Simulation summary

We ran r²SCAN+rVV10 on the LuMg(100) [Pm-3m]/LaBO3(100) [Pnma] interface, coincidence cell 2 (remark: this method failed a lab check: work of separation) and found that its work of separation is 1.79 J/m².
We ran r²SCAN+rVV10 on the Cu(111) [Fm-3m]/LaAsTe(101) [Pnma] interface (remark: this method failed a lab check: work of separation) and found that its work of separation is 1.15 J/m².
When the SnO2(101) [P42/mnm]/CaPtF6(11-20) [R-3] interface is calculated with r²SCAN+rVV10, the work of separation is 0.978 J/m², the shortest distance across is 2.10 Å and the interface dipole is -0.307 eV.
We ran r²SCAN+rVV10 on the Ir(111)/HfGeO4(001) (scheelite structure) interface (remark: this method failed a lab check: a work of adhesion's change between two substrates) and found that its work of separation is 1.45 J/m², its work of adhesion (at most twice the metal's surface energy) is 1.45 J/m² and its contact angle is 120 degrees.
When I4/m Ti5Te4(110) on Fm-3m HfN(100) is calculated with r²SCAN+rVV10, the work of separation is 1.18 J/m², the shortest distance across is 2.25 Å and the contact potential is 1.53 eV.
When the Zr(0001) [P63/mmc]/Na2S(110) [Fm-3m] interface, coincidence cell 4 is calculated with r²SCAN+rVV10 (remark: this method failed a lab check: work of separation), the work of separation is 1.14 J/m².
We ran r²SCAN+rVV10 on the MoTe2(001) [P21/m]/ZrRu(110) [Pm-3m] interface and found that its work of separation is 1.86 J/m², its shortest distance across is 2.55 Å and its contact potential is 0.412 eV.
We ran r²SCAN+rVV10 on the Cd(0001)/HfO2(100) (polar orthorhombic hafnia structure) interface (remark: this method failed a lab check: a work of adhesion's change between two substrates) and found that its work of separation is 0.500 J/m², its work of adhesion (at most twice the metal's surface energy) is 0.497 J/m² and its contact angle is 85.3 degrees.